Compound; Space group; System; Theory; Result
famatinite Cu3SbS4; I-42m, tetragonal; Zr_{Sb}, 1 in every 4 substituted; r2SCAN; electronic DOS in a window of about ±0.4 eV centered on the Fermi energy 0.383 states/eV per atom
TaNbVW; F-43m, cubic; -; PET-OMat-S (machine-learned potential); "polycrystalline longitudinal sound velocity 4.350 km s⁻¹; polycrystalline shear wave velocity 1.634 km s⁻¹; elastic-constant Debye temperature TD 216.5 K"